Calculated properties

We ran rev-vdW-DF2 on PdNS2F6 (Cmmm) and found that its energy of formation is -0.92 eV per atom.
We ran LDA on NiTaF6 (P4/mmm) (P4/mmm site ordering, fraction of unlike pairs = 67%) (remark: doubtful: it includes the strain energy of another functional's geometry) and found that its energy relative to the Fm-3m order is 135.0 meV/atom.
When C14H24N2NiO15P4 (C2/c) (pressure: 2 GPa) is calculated with DD-r²SCANH, the calculated band gap is 5.29 eV.
We ran PET-OMat-S (machine-learned potential) on PuRuB4 (Cmmm) (+3% strain along the [010] axis, no transverse cell relaxation) (remark: not the ground state) and found that its energy relative to the unstrained cell is 12.51 meV/atom and its uniaxial stress, positive in tension is 12.74 GPa.